Computed values

Task: estimate the DFT-PBEsol result for monoclinic (P21/c) ZrO2 with Mn on 3.12% of the cation sites and compensating vacancies on 1.56% of the O sites (stress-free, one quasi-random Zr31MnO63 cell).
Answer: one third of the trace of the static dielectric tensor at fixed strain 20.4, lowest eigenvalue of the clamped static dielectric tensor 17.1, intermediate principal component of the static permittivity tensor (clamped) 21.3 and ε_max^S (static, largest principal value) 22.8

Task: estimate the DFT-PBEsol result for polar orthorhombic ZrO2 (space group 29) with cation-site Sc at 6.25% and compensating O vacancies on 1.56% of the O sublattice ((001) film, ε_xx = ε_yy = +3%, single SQS cell (Zr30Sc2O63)) (remark: not checked against measurements).
Answer: one third of the trace of the static dielectric tensor at fixed strain 30.4, ε_zz^S (static, z along the film normal) 31.4, orientationally averaged ε_∞ 5.43, clamped static relative permittivity along a (long axis) 24.0, static relative permittivity ε_r along the b axis at constant strain 35.9 and static dielectric tensor component ε_33 at fixed strain, with 3 along the polar axis c 31.4

Task: estimate the DFT (LDA) result for t-phase Hf0.5Zr0.5O2 (space group P42/nmc) with 6.25 cation% Ti (-3% biaxial strain relative to the polar phase's (001) plane, lowest-energy orientation for this phase, one Hf15Zr15Ti2O64 SQS cell) (remark: the same calculation in r2SCAN+rVV10 missed its lab check).
Answer: one third of the trace of the static dielectric tensor at fixed strain 39.3, static relative permittivity perpendicular to the film (constant strain, fourfold axis normal to the film) 19.2, lowest eigenvalue of the clamped static dielectric tensor 19.2, intermediate principal component of the static permittivity tensor (clamped) 44.8 and ε_max^S (static, largest principal value) 53.9

Q: What does r2SCAN+rVV10 with PBEsol's Born charges and ε∞ give for SrTiO3 perovskite with 1 W on Ti sites and 1 strontium vacancy per 8 f.u. (lowest arrangement found, stress-free, space group R3, pseudocubic axes a ≤ b ≤ c, single domain at 0 K and fixed strain) (remark: this method missed its lab check; the cell is polar, so this may be a frozen ferroelectric's response; omits the quantum motion that keeps real SrTiO3 non-polar)?
A: The ⟨ε_s⟩ is 122, the static dielectric tensor component ε_aa is 122, the b-axis static k value is 122 and the static relative permittivity along the c axis is 122.

Q: What does r2SCAN+rVV10 give for 6.25 cat.% Al + 3.12 cat.% Ti co-doped tetragonal HfO2 (P42/nmc) with compensating O vacancies on 1.56% of O sites (fully relaxed, single Hf29Al2TiO63 SQS) (remark: this method missed its lab check; the tetragonal cell is distorted, and is tetragonal only on average)?
A: The one third of the trace of the static dielectric tensor at fixed strain is 27.1, the lowest eigenvalue of the clamped static dielectric tensor is 19.4, the intermediate principal component of the static permittivity tensor (clamped) is 30.4 and the ε_max^S (static, largest principal value) is 31.6.

Task: estimate the DFT-PBEsol result for the P21/c monoclinic phase of Hf0.5Zr0.5O2 with Si dopants occupying 6.25% of cation sites (-2% biaxial strain relative to the polar phase's (111) plane, lowest-energy orientation for this phase, one Hf15Zr15Si2O64 SQS cell) (remark: not checked against measurements; the monoclinic phase is strongly distorted).
Answer: one third of the trace of the static dielectric tensor at fixed strain 22.5, static relative permittivity perpendicular to the film, strain fixed, long axis ~55° and twofold axis ~55° from the normal, normal in its acute angle 20.7, orientationally averaged ε_∞ 5.04, lowest eigenvalue of the clamped static dielectric tensor 16.6, intermediate principal component of the static permittivity tensor (clamped) 22.1 and ε_max^S (static, largest principal value) 28.8

Q: What does DFT-r2SCAN give for polar orthorhombic ZrO2 (space group 29) with cation-site Mg at 3.12% and compensating O vacancies on 1.56% of the O sublattice ((001) film, ε_xx = ε_yy = +2%, single SQS cell (Zr31MgO63)) (remark: not checked against measurements)?
A: The one third of the trace of the static dielectric tensor at fixed strain is 28.3, the ε_zz^S (static, z along the film normal) is 30.3, the orientationally averaged ε_∞ is 4.93, the clamped static relative permittivity along a (long axis) is 22.2, the static relative permittivity ε_r along the b axis at constant strain is 32.3 and the static dielectric tensor component ε_33 at fixed strain, with 3 along the polar axis c is 30.3.

Task: estimate the DFT-PBEsol result for P42/nmc tetragonal ZrO2, Ga on 12.5% of cation sites, compensating O vacancies on 3.12% of O sites (-2% biaxial strain relative to the polar phase's (001) plane, lowest-energy orientation for this phase, one Zr28Ga4O62 SQS cell) (remark: the same calculation in r2SCAN+rVV10 missed its lab check; the tetragonal cell is distorted, and is tetragonal only on average).
Answer: one third of the trace of the static dielectric tensor at fixed strain 30.1, static relative permittivity perpendicular to the film (constant strain, fourfold axis normal to the film) 25.9, lowest eigenvalue of the clamped static dielectric tensor 25.8, intermediate principal component of the static permittivity tensor (clamped) 29.7 and ε_max^S (static, largest principal value) 34.8

Task: estimate the DFT-r2SCAN result for monoclinic (P21/c) Hf0.5Zr0.5O2 with Al on 6.25% of the cation sites and compensating vacancies on 1.56% of the O sites (clamped to the polar phase's (001) plane at +2% biaxial strain, in its own lowest orientation, one quasi-random Hf15Zr15Al2O63 cell) (remark: not checked against measurements).
Answer: one third of the trace of the static dielectric tensor at fixed strain 18.4, static permittivity normal to the film at fixed strain, with its long axis in the film's plane and its twofold axis in the film's plane 20.7, orientationally averaged ε_∞ 4.57, lowest eigenvalue of the clamped static dielectric tensor 15.7, intermediate principal component of the static permittivity tensor (clamped) 18.6 and ε_max^S (static, largest principal value) 21.0

Task: estimate the DFT-r2SCAN result for P42/nmc tetragonal ZrO2, Ba on 6.25% of cation sites, compensating O vacancies on 3.12% of O sites (-2% biaxial strain relative to the polar phase's (001) plane, lowest-energy orientation for this phase, one Zr30Ba2O62 SQS cell) (remark: the same calculation in r2SCAN+rVV10 missed its lab check; the tetragonal cell is distorted, and is tetragonal only on average).
Answer: one third of the trace of the static dielectric tensor at fixed strain 36.3, static relative permittivity perpendicular to the film (constant strain, fourfold axis normal to the film) 25.9, lowest eigenvalue of the clamped static dielectric tensor 25.9, intermediate principal component of the static permittivity tensor (clamped) 36.1 and ε_max^S (static, largest principal value) 46.7

Task: estimate the DFT (LDA) result for rutile TiO2 with 1 Sn for Ti in 8 formula units ((101) film clamped to the lattice of MoO2, space group P1, the ideal rutile cell's axes, single domain at 0 K and fixed strain) (remark: the same calculation in r2SCAN+rVV10 missed its lab check; for one orientation of the dopants; the cell is polar, so this may be a frozen ferroelectric's response; undoped rutile TiO2 comes out much too soft).
Answer: ⟨ε_s⟩ 123, out-of-plane ε(0) 122, static dielectric tensor component ε_aa 104, b-axis static k value 131 and static relative permittivity along the c axis 134

Task: estimate the r2SCAN+rVV10 result for monoclinic (P21/c) Hf0.5Zr0.5O2 with In on 3.12% of the cation sites and Ta on 3.12% of the cation sites (stress-free, one quasi-random Hf15Zr15InTaO64 cell).
Answer: one third of the trace of the static dielectric tensor at fixed strain 18.7, lowest eigenvalue of the clamped static dielectric tensor 15.3, intermediate principal component of the static permittivity tensor (clamped) 19.6 and ε_max^S (static, largest principal value) 21.2

Task: estimate the DFT-PBEsol result for layer-doped t-ZrO2 (P42/nmc, Si cation fraction 12.5%, adjacent cation planes parallel to the polar phase's bc plane filled in succession) (no external stress, supercell composition Zr28Si4O64) (remark: the same calculation in r2SCAN+rVV10 missed its lab check; the tetragonal cell is distorted, and is tetragonal only on average).
Answer: one third of the trace of the static dielectric tensor at fixed strain 29.0, lowest eigenvalue of the clamped static dielectric tensor 19.8, intermediate principal component of the static permittivity tensor (clamped) 32.7 and ε_max^S (static, largest principal value) 34.5

Q: What does DFT (LDA) give for rutile-structured TiO2 ((110) film at +1% biaxial strain, space group Imma, the ideal rutile cell's axes a ≤ b, single domain at 0 K and fixed strain) (remark: the same calculation in r2SCAN+rVV10 missed its lab check; undoped rutile TiO2 comes out much too soft)?
A: The ⟨ε_s⟩ is 347, the out-of-plane ε(0) is 144, the static dielectric tensor component ε_aa is 180, the b-axis static k value is 180 and the static relative permittivity along the c axis is 680.

Q: What does DFT-r2SCAN give for Te-alloyed polar Pca2₁ HfO2 with Te on 12.5% of cation sites (fully relaxed, single Hf28Te4O64 SQS)?
A: The one third of the trace of the static dielectric tensor at fixed strain is 26.9, the clamped static relative permittivity along a (long axis) is 29.3, the static relative permittivity ε_r along the b axis at constant strain is 27.1 and the static dielectric tensor component ε_33 at fixed strain, with 3 along the polar axis c is 24.3.

Task: estimate the DFT-HSE06 result for La–Ce co-doped polar o-phase ZrO2 (Pca2_1) with La on 6.25% and Ce on 3.12% of cation sites, compensated by vacancies on 1.56% of O sites (fully relaxed, single Zr29La2CeO63 SQS).
Answer: one third of the trace of the static dielectric tensor at fixed strain 27.0, clamped static relative permittivity along a (long axis) 22.5, static relative permittivity ε_r along the b axis at constant strain 28.1 and static dielectric tensor component ε_33 at fixed strain, with 3 along the polar axis c 30.5

Q: What does DFT-PBEsol give for Ruddlesden-Popper Sr2TiO4 with 1 Ca for Sr in 4 formula units (stress-free, space group Cm, the ideal Ruddlesden-Popper cell's axes a ≤ b, single domain at 0 K and fixed strain) (remark: the same calculation in r2SCAN+rVV10 missed its lab check; the cell is polar, so this may be a frozen ferroelectric's response)?
A: The ⟨ε_s⟩ is 59.9, the static dielectric tensor component ε_aa is 84.5, the b-axis static k value is 74.4 and the static relative permittivity along the c axis is 20.8.

Task: estimate the r2SCAN+rVV10 with PBEsol's Born charges and ε∞ result for the Ruddlesden-Popper phase Ba2ZrO4 ((001)-oriented film under -2% biaxial strain, space group I4/mmm, axes of the ideal Ruddlesden-Popper cell with a ≤ b, single domain, 0 K, constant strain) (remark: not checked against measurements).
Answer: ⟨ε_s⟩ 27.5, out-of-plane ε(0) 22.5, static dielectric tensor component ε_aa 30.0, b-axis static k value 30.0 and static relative permittivity along the c axis 22.5

Task: estimate the DFT-PBEsol result for a rutile TiO2 supercell (8 formula units) containing 1 interstitial H plus 1 B substituting for Ti (stress-free P1 phase, most stable arrangement tested, ideal rutile frame with a ≤ b, single-domain state at fixed strain and 0 K) (remark: the same calculation in r2SCAN+rVV10 missed its lab check; the cell is polar, so this may be a frozen ferroelectric's response; undoped rutile TiO2 comes out much too soft).
Answer: ⟨ε_s⟩ 84.4, static dielectric tensor component ε_aa 79.8, b-axis static k value 92.7 and static relative permittivity along the c axis 80.6

Task: estimate the DFT-PBEsol result for a perovskite cell of 8 CaTiO3 units with co-substitution of 1 Ti by Ta and 1 O by N (lowest-energy configuration found, zero stress, space group P1, pseudocubic axes a ≤ b ≤ c, single-domain response at 0 K and constant strain) (remark: the same calculation in r2SCAN+rVV10 missed its lab check; functionals disagree on how polar it is; the cell is polar, so this may be a frozen ferroelectric's response; r2SCAN+rVV10 overestimates undoped CaTiO3's permittivity).
Answer: ⟨ε_s⟩ 221, static dielectric tensor component ε_aa 204, b-axis static k value 310 and static relative permittivity along the c axis 149

Q: What does DFT-PBEsol give for polar orthorhombic (Pca21) HfO2 ((111) film at +3% biaxial strain) (remark: not checked against measurements)?
A: The one third of the trace of the static dielectric tensor at fixed strain is 27.0, the ε_zz^S (static, z along the film normal) is 24.2, the orientationally averaged ε_∞ is 5.11, the clamped static relative permittivity along a (long axis) is 21.8, the static relative permittivity ε_r along the b axis at constant strain is 30.1 and the static dielectric tensor component ε_33 at fixed strain, with 3 along the polar axis c is 29.1.

Task: estimate the DFT (LDA) result for rutile TiO2 ((100) film strained 25% of the way to the lattice of MoO2, space group Pnnm, the ideal rutile cell's axes, single domain at 0 K and fixed strain) (remark: the same calculation in r2SCAN+rVV10 missed its lab check; undoped rutile TiO2 comes out much too soft).
Answer: ⟨ε_s⟩ 199, out-of-plane ε(0) 156, static dielectric tensor component ε_aa 156, b-axis static k value 194 and static relative permittivity along the c axis 249

Q: What does r2SCAN+rVV10 give for polar orthorhombic ZrO2 (space group 29) with cation-site Sb at 12.5% and compensating O vacancies on 3.12% of the O sublattice (fully relaxed, single Zr28Sb4O62 SQS)?
A: The one third of the trace of the static dielectric tensor at fixed strain is 31.3, the clamped static relative permittivity along a (long axis) is 25.2, the static relative permittivity ε_r along the b axis at constant strain is 31.1 and the static dielectric tensor component ε_33 at fixed strain, with 3 along the polar axis c is 37.6.

Q: What does DFT-PBEsol give for monoclinic (P21/c) Hf0.75Zr0.25O2 (stress-free, one quasi-random Hf24Zr8O64 cell)?
A: The one third of the trace of the static dielectric tensor at fixed strain is 18.8, the lowest eigenvalue of the clamped static dielectric tensor is 15.4, the intermediate principal component of the static permittivity tensor (clamped) is 19.4 and the ε_max^S (static, largest principal value) is 21.6.

Q: What does r2SCAN+rVV10 give for P42/nmc tetragonal Hf0.5Zr0.5O2, Gd on 6.25% of cation sites, compensating O vacancies on 1.56% of O sites (0% biaxial strain relative to the polar phase's (001) plane, lowest-energy orientation for this phase, one Hf15Zr15Gd2O63 SQS cell) (remark: this method missed its lab check; the tetragonal cell is distorted, and is tetragonal only on average)?
A: The one third of the trace of the static dielectric tensor at fixed strain is 38.0, the clamped out-of-plane static dielectric constant with the c axis lying in the film plane is 44.6, the lowest eigenvalue of the clamped static dielectric tensor is 20.4, the intermediate principal component of the static permittivity tensor (clamped) is 44.6 and the ε_max^S (static, largest principal value) is 49.1.

Task: estimate the DFT-r2SCAN result for Mn-doped monoclinic ZrO2 (P21/c) with Mn on 9.38% of cation sites and charge-compensating vacancies on 4.69% of O sites (fully relaxed, single Zr29Mn3O61 SQS).
Answer: one third of the trace of the static dielectric tensor at fixed strain 19.3, lowest eigenvalue of the clamped static dielectric tensor 16.8, intermediate principal component of the static permittivity tensor (clamped) 20.0 and ε_max^S (static, largest principal value) 21.1

Task: estimate the DFT-HSE06 result for polar Pca2₁ Hf0.5Zr0.5O2 with cation-site fractions of 6.25% Sc and 6.25% Ta (fully relaxed, single Hf14Zr14Sc2Ta2O64 SQS).
Answer: one third of the trace of the static dielectric tensor at fixed strain 23.1, clamped static relative permittivity along a (long axis) 20.0, static relative permittivity ε_r along the b axis at constant strain 25.1 and static dielectric tensor component ε_33 at fixed strain, with 3 along the polar axis c 24.1

Task: estimate the DFT-r2SCAN result for polar orthorhombic HfO2 (space group 29) with cation-site Co at 6.25% and compensating O vacancies on 3.12% of the O sublattice (fully relaxed, single Hf30Co2O62 SQS).
Answer: one third of the trace of the static dielectric tensor at fixed strain 21.3, clamped static relative permittivity along a (long axis) 19.0, static relative permittivity ε_r along the b axis at constant strain 22.3 and static dielectric tensor component ε_33 at fixed strain, with 3 along the polar axis c 22.6

Task: estimate the DFT (LDA) result for P42/nmc tetragonal ZrO2, Sc on 18.8% of cation sites, compensating O vacancies on 4.69% of O sites (fully relaxed, single Zr26Sc6O61 SQS) (remark: the same calculation in r2SCAN+rVV10 missed its lab check).
Answer: one third of the trace of the static dielectric tensor at fixed strain 29.2, lowest eigenvalue of the clamped static dielectric tensor 24.9, intermediate principal component of the static permittivity tensor (clamped) 29.4 and ε_max^S (static, largest principal value) 33.3

Q: What does DFT (LDA) give for P42/nmc tetragonal HfO2, Sm on 12.5% of cation sites, compensating O vacancies on 3.12% of O sites (fully relaxed, single Hf28Sm4O62 SQS) (remark: the same calculation in r2SCAN+rVV10 missed its lab check; the tetragonal cell is distorted, and is tetragonal only on average; nearer to cubic than to tetragonal)?
A: The one third of the trace of the static dielectric tensor at fixed strain is 29.6, the lowest eigenvalue of the clamped static dielectric tensor is 24.8, the intermediate principal component of the static permittivity tensor (clamped) is 29.4 and the ε_max^S (static, largest principal value) is 34.7.

Q: What does DFT-HSE06 give for the P21/c monoclinic phase of Hf0.5Zr0.5O2 with Ce dopants occupying 9.38% of cation sites (fully relaxed, single Zr15Hf14Ce3O64 SQS)?
A: The one third of the trace of the static dielectric tensor at fixed strain is 19.4, the lowest eigenvalue of the clamped static dielectric tensor is 16.7, the intermediate principal component of the static permittivity tensor (clamped) is 19.8 and the ε_max^S (static, largest principal value) is 21.7.

Q: What does DFT-r2SCAN give for P42/nmc tetragonal Hf0.5Zr0.5O2, Ga on 12.5% of cation sites, compensating O vacancies on 3.12% of O sites (fully relaxed, single Hf14Zr14Ga4O62 SQS) (remark: the same calculation in r2SCAN+rVV10 missed its lab check; the tetragonal cell is distorted, and is tetragonal only on average)?
A: The one third of the trace of the static dielectric tensor at fixed strain is 27.9, the lowest eigenvalue of the clamped static dielectric tensor is 23.3, the intermediate principal component of the static permittivity tensor (clamped) is 29.6 and the ε_max^S (static, largest principal value) is 30.6.